Calculated properties

compound & symmetry & system & method & remark & result \\
\hline
amorphous-phase Hf₂Si₂O₅N₂ & - & reaction Si-N + HCl → Si-Cl + H-N of one molecule with one Si-N bond, at one 1.7 Å bond picked for a low transition state, with the attacked Si bonded to 3 O and 1 N, and the leaving N to 2 Si and 2 Hf at angles of 88°, 121° and 142° to the bond & r2SCAN+rVV10 & not checked against measurements; a learned potential made the glass; the search is unsure in glasses with a metal & energy of the molecular precursor state relative to the gas-phase molecule plus the empty glass 0.21 eV \\
amorphous gallium zinc oxide with an atomic Ga:Zn ratio of 1:2 & - & O atom (bonded to 4 Zn; 3.00 Å from the defect) at interstitial H (charge -1; as a hydroxyl; nearest metals Zn at 2.2 Å, Zn at 2.4 Å, Zn at 2.4 Å, Zn at 2.5 Å and Zn at 2.6 Å) & LAK on r2SCAN geometries & such values missed their lab check; a learned potential made the glass; metals trap two of the electrons, and in HSE06 such forms are almost never as stable as charge +1; includes a lasting rearrangement of the glass & electric quadrupole coupling constant C_Q of the O-17 nucleus -1.73 MHz \\
amorphous gallium zinc oxide with an atomic Ga:Zn ratio of 2:1 & - & Ga atom (neighbours O at 1.82, 1.84, 1.84 and 1.90 Å; nearest metal Zn at 3.05 Å), defect-free, quenched sample 3 & r2SCAN ΔSCF & not checked against measurements; a learned potential made the glass & Ga 2p core-level binding energy shift relative to the Ga average in the defect-free film 0.03 eV \\
α-Al2O3 & R-3c & Se on O's site, charge +4, Se relaxed off the site, like an interstitial beside a vacancy, no free-carrier scattering, 1e20 defects/cm³ & HSE06 (partly with r2SCAN force constants) + T-matrix and Boltzmann transport & the same calculation in r2SCAN missed its lab check on dopants that give free carriers & mode-averaged phonon scattering rate at 2 THz due solely to defect-induced mass disorder 0.47 ns⁻¹; mode-averaged phonon scattering rate at 3 THz due solely to defect-induced mass disorder 3.3 ns⁻¹; mode-averaged phonon scattering rate at 4 THz due solely to defect-induced mass disorder 19 ns⁻¹; mode-averaged phonon scattering rate at 6 THz due solely to defect-induced mass disorder 140 ns⁻¹; mode-averaged phonon scattering rate at 8 THz due solely to defect-induced mass disorder 68 ns⁻¹; mode-averaged phonon scattering rate at 12 THz due solely to defect-induced mass disorder 30 ns⁻¹ \\
Al(CH3CH(CH2)CH3)2(CH3O) adsorbed on Al-terminated D023-ZrAl3(110) & - & - & r2SCAN+rVV10//rev-vdW-DF2 & the same calculation in rev-vdW-DF2 missed its lab check on binding energies; some starts fell apart, so it may be short-lived & ΔG of adsorption at 200 °C and a pressure of 10 Pa, harmonic adsorbate model -0.87 eV; ΔG of adsorption at 300 °C and a pressure of 10 Pa, harmonic adsorbate model -0.56 eV; ΔG of adsorption at 400 °C and a pressure of 10 Pa, harmonic adsorbate model -0.24 eV \\
hafnon (hafnium silicate) & - & fluorine-nitrogen pair (F_O–N_O), charge -1, spin 1/2, about Cs symmetry, nucleus: N with 1 Si at 1.63 Å and 2 Hf at 2.06 to 2.08 Å, part of the defect, 1.63 Å from the atom with the most spin & HSE06 & this charge is never the stable one & ¹⁴N Fermi contact hyperfine constant 21.0 MHz; nitrogen-14 anisotropic hyperfine parameter (A∥ − a)/2 3.79 MHz; quadrupolar coupling constant CQ for nitrogen-14 0.53 MHz; ηQ 0.70; net spin within the atom's Voronoi cell 0.066 electrons; s-projected spin magnetization within the atom's PAW sphere 0.007 electrons \\
BAs (F-43m) with S on 6.25% of the As sites (2.3×10²¹ cm⁻³) & - & periodic array of neutral dopants, at the undoped r2SCAN lattice, no spin-orbit coupling & r2SCAN & not checked against measurements & v_doped/v_undoped (band velocity at the Fermi surface, supercell folding corrected) 0.97; spectral weight of the unfolded band at the Fermi surface 91 %; projection of the band onto S atoms at the Fermi surface 8.7 %; percentage contribution of the replaced atom to the undoped band at the Fermi level 3.4 % \\
CoSi & P213 & free-standing 0.62 nm thick (110) film, 12 atomic layers, both faces Si-terminated and cut 0.58 Å above the next Co/Si layer, with 3.7 N atoms/nm² adsorbed in an ordered layer on the top face, 300 K, current along [001], by projection on atomic spheres & r2SCAN & magnetic here, unlike the bulk, perhaps spuriously; functionals differ widely on its moments; the adsorbed layer is unstable against desorbing as molecules & ballistic conductance projected onto layer 12 from the top (Si), normalised to the total 3.5 % \\
amorphous In-Zn oxide (In:Zn = 5:1) & - & In atom (bonded to 5 O; to 4 O without the defect; 3.42 Å from the defect) at an O vacancy holding two H (charge 0; as two H on metals; the missing O was bonded to 3 In; nearest metals In at 1.8 Å, In at 2.3 Å, In at 2.4 Å, In at 3.1 Å and In at 3.3 Å) & HSE06 on r2SCAN geometries & such values missed their lab check, which had only other elements; a learned potential made the glass & ¹¹⁵In quadrupole coupling C_Q (eQV_zz/h) -262 MHz \\
diamond(111) with each outermost C atom bearing one H & - & ordered monolayer of the alkyne C10H18 (C-H* + R-C≡CH → C-CH=CHR*, R = octyl) & rev-vdW-DF2 & this kind of calculation missed its lab check & most stable coverage by energy per molecule (among 3.65, 4.56 and 5.21) 4.56 molecules/nm² \\
gas-phase protolysis MoHCp(CO)3 + HCl → MoCpCl(CO)3 + H2 & - & - & transition-state theory with Eckart tunneling on PBE0-D3(BJ)//ωB97X-D3(BJ) & the same calculation in ωB97M-V missed its lab check on rates & log₁₀[k∞(100 °C)/(cm³ molec⁻¹ s⁻¹)] -33.1; log₁₀[k∞(200 °C)/(cm³ molec⁻¹ s⁻¹)] -28.8; log₁₀[k∞(300 °C)/(cm³ molec⁻¹ s⁻¹)] -25.9; log₁₀[k∞(400 °C)/(cm³ molec⁻¹ s⁻¹)] -23.9 \\
bare (110)-oriented tantalum surface & - & ordered monolayer of the carboxylic acid C13H23F3O2 (R-COOH → RCOO* + ½ H2, R = 12,12,12-trifluorododecyl), 3.72 molecules per nm², 2 per cell & BEEF-vdW on rev-vdW-DF2 geometries & not checked against measurements & work function of the surface without the monolayer 5.01 eV \\